Simulation summary

We ran PBEsol on wurtzite GaN doped with 8.33% In on the cation sites ((0001) film at -2% biaxial strain, one quasi-random Ga44In4N48 cell, single domain) (remark: not checked against measurements) and found that its piezoelectric constant e33 is 0.58 C/m², its piezoelectric constant e31 is -0.64 C/m², its piezoelectric constant e15 is -0.41 C/m² and its piezoelectric constant e31,f of a clamped film is -0.79 C/m². When the gas-phase electron-impact dissociative ionization e + PtOF<sub>2</sub> → PtOF⁺ + F + 2e is calculated with CCSD(T)//ωB97X-D3(BJ) (remark: not checked against measurements; spin-contaminated), the thermochemical threshold energy at 0 K is 13.50 eV. When heptascandium decachloride [C2/m] is calculated with rev-vdW-DF2 (remark: not checked against measurements; has imaginary modes; open d shells are described poorly without a U), the harmonic enthalpy of formation at 298 K (from solid Sc and Cl2 gas at 1 bar) is -1.867 eV/atom. When an F atom (in C4F5; bonded to C; F-C 1.31 Å) of reacted hexafluorobutadiene (split into F (on Ru) and C4F5 (on O and Ru)) on (2×2)-O_hcp/Ru(0001) at θ_O = 0.25 (coverage 0.99 per nm²) is calculated with r2SCAN on r2SCAN+rVV10 geometries (remark: other products may be lower), the Bader charge of F (ground state) is -0.63 e, the Bader charge of F (with the core hole, counting its charge) is 0.04 e and the adsorbate's gain of Bader electrons with the core hole (which overstates the charge transfer) is 0.78. When a substrate-free layer, 0.8 nm thick, parallel to the (0001) plane of molybdenum phosphide [P-6m2] (5 atomic layers, both faces Mo-terminated, with 5.5 Cl atoms/nm² adsorbed in an ordered layer on the top face, 300 K, current along [11-20]) is calculated with PBEsol + non-self-consistent spin-orbit coupling on rescaled r2SCAN geometries (remark: not checked against measurements; the adsorbed atoms are so close that they probably repel and overlap; for the clean film: functionals differ widely on its moments), the ratio to the clean film's ballistic conductance (along the same crystal direction) is 0.701. When aqueous Si–N hydrolysis of the Si(NH<sub>2</sub>)F<sub>2</sub>-NH<sub>2</sub> cluster model of SiN_x with water as the attacking species (3 further explicit waters, in pure water, associative path) is calculated with DLPNO-CCSD(T)/CBS//B3LYP-D4 plus ωB97M-V/SMD solvation (remark: this method missed its lab check; the change with temperature is unreliable; ωB97M-V's Si-N barriers are far below those from measured etch rates), the log10 of the Eyring rate per bond in s⁻¹ (80 °C, in pure water) is 4.0 and the log10 of the Eyring rate per bond in s⁻¹ (160 °C, in pure water) is 4.0. When molybdenum diphosphide [Cmc2<sub>1</sub>] is calculated with RPBE//rev-vdW-DF2 (remark: not checked against measurements), the harmonic enthalpy of formation at 298 K (from solid Mo and black phosphorus) is -0.517 eV/atom. We ran r2SCAN on an In atom (neighbours O at 2.06, 2.15, 2.15, 2.15 and 2.23 Å; nearest metal Zn at 3.01 Å; 2.72 Å from the defect) at interstitial H (charge 0; as H on metal; nearest metals Zn at 1.8 Å, In at 2.1 Å, In at 2.7 Å, Ga at 3.2 Å and In at 3.5 Å) in amorphous InGaZnO4 (cooled at 270 K/ps) (remark: a learned potential made the glass; the structure isn't a minimum in HSE06; this form is never the stable one in HSE06) and found that its net s spin on the atom (in its PAW sphere) is -0.002 electrons, its net p spin on the atom (in its PAW sphere) is -0.003 electrons and its net d spin on the atom (in its PAW sphere) is 0.000 electrons. We ran ωB97M-V/C-PCM//B3LYP-D4 on Si-N bond breaking by HF(aq) in SiCN modeled as a Si(OH)<sub>3</sub>-N(CH<sub>3</sub>)<sub>2</sub> cluster (3 further explicit waters, etchant at 1 mol/L, associative path) (remark: this method missed its lab check; the change with temperature is unreliable; ωB97M-V's Si-N barriers are far below those from measured etch rates) and found that its log10 of the Eyring rate per bond in s⁻¹ (80 °C, 1 mol/L of etchant) is 10.4. We ran binary-encounter-Bethe (BEB) theory on Hartree-Fock orbitals with an ωB97M-V threshold on gaseous Si(vinyl)3 (name: trivinylsilicon) (remark: not checked against measurements) and found that its peak total electron-impact ionization cross section is 17.8 Å² and its electron energy at the peak of the ionization cross section is 69 eV. When Co(CO)<sub>3</sub>(NO)/SiH<sub>3</sub>CH<sub>3</sub> thermal ALD of CoSi (Co(CO)<sub>3</sub>(NO) dosed first) on Co/Si-terminated CoSi(100) (doses: 10 Pa for 2 s then 100 Pa for 10 s, with 5 s purges) is calculated with a mean-field microkinetic model on optB88-vdW//rev-vdW-DF2 (worse than guessing on published processes) (remark: this model missed its lab check; growth from the precursor alone may be false; the model has no sink for the precursor's carbon, so any that stays limits growth; saturation is unsure, as dense layers rebuild the surface; no growth of CoSi, with solid C favoured; that may be false, as this functional puts deposition too far uphill), the net Co growth per cycle (100 °C) is 0.00 atoms/nm² and the net Si growth per cycle (100 °C) is 0.00 atoms/nm². We ran HISS on H interstitial close to the Ge(001)/GeO<sub>2</sub> interface (4.2 Å into the Ge from interface 1, bonded to 2 Ge at charge +1, bonded to 1 Ge at charge -1, Fermi level at the VBM of Ge, against H2 molecules) (remark: one site in one model; not checked against measurements) and found that its formation energy (charge +1) is 1.04 eV and its formation energy (charge 0) is 1.62 eV. We ran PBE0-D3(BJ)//ωB97X-D3(BJ) on gaseous BCl2(Me-amd) (name: dichloro(N,N'-dimethylacetamidinato)borane) (remark: not checked against measurements) and found that its vertical ionization energy is 8.52 eV, its adiabatic ionization energy is 8.16 eV, its adiabatic electron affinity is 0.12 eV and its anion vertical detachment energy is 1.57 eV. We ran rev-vdW-DF2 on 4-atom Co cluster on clean Si(100), p(2×2) asymmetric-dimer reconstruction (unreacted with the surface) (remark: the same calculation in r2SCAN+rVV10 missed its lab check; an atom lies within the surface; may include a change of the surface itself; rests on an intact structure that is metastable against reacting with the surface; its magnetic state differs between methods; the flat form isn't level) and found that its energy of the heaped or upright form less the flat-lying form is 1.55 eV. When TiCuGe [Pnma] (r2SCAN structure, axes b < a < c) is calculated with r2SCAN + Boltzmann transport with a constant mean free path (remark: not checked against measurements), the transverse orbital magnetoresistance Δρ/ρ (averaged over three axes, with field times mean free path at 100 T nm) is 1.8 %, the transverse orbital magnetoresistance Δρ/ρ (averaged over three axes, with field times mean free path at 1000 T nm) is 47 %, the longitudinal orbital magnetoresistance Δρ/ρ (averaged over three axes, with field times mean free path at 100 T nm) is 1.1 % and the longitudinal orbital magnetoresistance Δρ/ρ (averaged over three axes, with field times mean free path at 1000 T nm) is 27 %. We ran PBEsol on HSE06 geometries on W<sub>Si</sub> in 4H-silicon carbide (4H polytype, charge +1, spin 1/2, on the quasi-cubic site of Si, about Cs symmetry, nucleus: Si with 4 C at 1.88 to 1.89 Å, 3.18 Å from the atom with the most spin) (remark: the isotropic part lacks core polarization) and found that its isotropic ²⁹Si hyperfine coupling a is -65.4 MHz and its axial ²⁹Si hyperfine coupling b (A∥ = a + 2b) is -4.12 MHz.